Computed values

fluorinated alpha-Al2O3(0001), 15.3 F/nm², ligand transfer F* + Zn(CH3)2 → CH3* + ZnF(CH3), which hands CH3 to a top Al atom (originally bonded to 3 O and 3 F), 1.37 nm² surface cell | RPBE//r2SCAN+rVV10 (remark: r2SCAN+rVV10 missed its lab check on barriers; a surface atom is also pulled from its site; the product has a lower form) | overall barrier including desorption (largest rise from any state to a later one) 2.21 eV
Pt(111) with 8.4 F per nm² on its terrace, etch step *PtF4 + *F → PtF5(g) (the Pt is an adatom, and takes F from the terrace), 1.07 nm² cell | RPBE//r2SCAN+rVV10 (remark: not checked against measurements; a higher saddle may lie on the way; its electronic state is in doubt; the open-shell product is less sure) | overall barrier including desorption (largest rise from any state to a later one) 0.80 eV